With DD-RSH-CAM, we obtain for Ru_Ba in rhombohedral BaTiO3 (remark: further charges may be stable) a ZPL energy for electron capture by the +2 charge state of 2.96 eV, a Franck–Condon shift for electron capture at charge +2 of 1.01 eV, a mean phonon energy Eph for capture of an electron by the +2 charge state of 73 meV, a lower-bound Huang-Rhys factor for capture of an electron by the defect with charge +2 of 14.0, a classical CC-diagram barrier to nonradiative electron trapping by a defect of charge +2 of 0.93 eV and a free-to-bound emission peak (radiative electron capture, initial q = +2) of 1.95 eV. With HSE, we obtain for a nearest-neighbor Fe_Ga–Zr_Ga pair in beta-Ga2O3 a transition level ε(+/0) measured from the VBM of 3.21 eV and a donor ionization energy (+/0) of 0.97 eV. With r²SCAN, we obtain for the (11-20) surface of In6Bi [R-3] (ending in half a plane of Bi over In) a work function φ of 3.98 eV. Calculations on O on F's site in KAsF6 [R-3m] with HSE yield a transition level ε(2+/+) measured from the VBM of 0.55 eV, a transition level ε(2+/+) measured down from the CBM of 7.41 eV, a transition level ε(+/0) measured from the VBM of 1.54 eV, a donor ionization energy (+/0) of 6.42 eV, an acceptor ionization energy (0/−) of 4.77 eV and a transition level ε(0/−) measured down from the CBM of 3.19 eV. Calculations on H_i in AlGeP [P3m1] with r2SCAN with HSE06 band edges yield a transition level ε(+/−) measured from the VBM of 0.56 eV and a transition level ε(+/−) measured down from the CBM of 0.73 eV. With r2SCAN+rVV10, we obtain for ScInTe2 [R3m] an atomic volume of 30.4 Å³ per atom. With r2SCAN+rVV10, we obtain for a (101)-oriented Cu2GaAlTe4 surface [I-4] (outermost layer Te, subsurface Ga, from the bulk band edges) an electron affinity (EA) of 3.92 eV. Calculations on V_Co^{×} in SmCoGe [Pnma] (μ_Co at the Co-rich limit) with r²SCAN yield an unrelaxed E_form of 0.60 eV and a ΔM_tot (excluding 4f moments) of 1.1 Bohr magnetons.